DFT results

HSE06+D3(BJ) gives CuCdF3 (space group P2/m) (using the CaCuF3 cell parameters) a theoretical bandgap energy of 2.38 eV.
rev-vdW-DF2 predicts that AuCoSb4 (space group C2/m) has a formation enthalpy of 0.12 eV atom⁻¹.